hydroxylated wurtzite ZnO(0001) (5.6 bridging OH/nm²), O atom (in C9H21O3Ti; bonded to C and Ti, and to Zn of the surface) of the adsorbed product of the step O-H* + Ti(OiPr)4 → O-Ti(OiPr)3* + iPrOH, adsorbed at an areal density of 0.92/nm²
functional: r2SCAN ΔSCF on r2SCAN+rVV10 geometries
remark: its lab check passed, but had no case like this; the slab has an unscreened polarization field; the product may have lower forms
O 1s XPS shift due to final-state effects, measured from the substrate's own peak: 0.74 eV